HSE06 predicts that the Zn-Hf pair (ZnAl–HfAl) in corundum (Al₂O₃) (in its lowest form at each charge) (remark: the supercell may bias an open shell's anisotropy; not checked against measurements) has a ΔE_f (q = -1, E_F = E_VBM) at a hydrostatic volume change ΔV/V_0 = -1.5% of 427 meV, a ΔE_f (q = -1, E_F = E_VBM) at a hydrostatic volume change ΔV/V_0 = +1.5% of -417 meV, a ΔE_form (-2% biaxial strain, (001) plane, q = -1, E_F at VBM) of 875 meV, a ΔE_form (+2% biaxial strain, (001) plane, q = -1, E_F at VBM) of -1109 meV, a strain-induced shift in formation energy for the lowest-energy defect orientation, uniaxial stress along [100], -1% strain, q = -1, E_F = E_VBM of 127 meV and a strain-induced shift in formation energy for the lowest-energy defect orientation, uniaxial stress along [100], +1% strain, q = -1, E_F = E_VBM of -227 meV.
HSE06 predicts that O on C's site next to Sc on Si's site in 4H-SiC [P63mc] (in its lowest form at each charge) (remark: not checked against measurements) has a ΔE_f (q = -1, E_F = E_VBM) at a hydrostatic volume change ΔV/V_0 = -1.5% of 243 meV, a ΔE_f (q = -1, E_F = E_VBM) at a hydrostatic volume change ΔV/V_0 = +1.5% of -241 meV, a ΔE_form (-2% biaxial strain, (001) plane, q = -1, E_F at VBM) of 315 meV, a ΔE_form (+2% biaxial strain, (001) plane, q = -1, E_F at VBM) of -518 meV, a strain-induced shift in formation energy for the lowest-energy defect orientation, uniaxial stress along [100], -1% strain, q = -1, E_F = E_VBM of -38 meV and a strain-induced shift in formation energy for the lowest-energy defect orientation, uniaxial stress along [100], +1% strain, q = -1, E_F = E_VBM of -144 meV.
HSE06 predicts that a Rh interstitial (Rhᵢ) in m-HfO₂ (in its lowest form at each charge) (remark: not checked against measurements) has a ΔE_f (q = +1, E_F = E_VBM) at a hydrostatic volume change ΔV/V_0 = -1.5% of 187 meV, a ΔE_f (q = +1, E_F = E_VBM) at a hydrostatic volume change ΔV/V_0 = +1.5% of -189 meV, a ΔE_form (-2% biaxial strain, (001) plane, q = +1, E_F at VBM) of 457 meV, a ΔE_form (+2% biaxial strain, (001) plane, q = +1, E_F at VBM) of -416 meV, a formation energy change ΔE_form at the VBM for defect charge +1 (uniaxial stress ∥ [100], -1% strain) of 122 meV and a formation energy change ΔE_form at the VBM for defect charge +1 (uniaxial stress ∥ [100], +1% strain) of -121 meV.